Calculated properties

compound  case  method  Eckart tunnelling factor κ at 100 °C for the highest TS  Eckart tunnelling factor κ at 200 °C for the highest TS  Eckart tunnelling factor κ at 300 °C for the highest TS  Eckart tunnelling factor κ at 400 °C for the highest TS
the gas-phase ligand exchange Ir(Me-amd)(CO)2 + Si2H6 → IrH(CO)2 + CH3NC(CH3)N(CH3)SiH2SiH3  Me-amd: N,N'-dimethylacetamidinate  ωB97M-V//ωB97X-D3(BJ)  1  1  1  1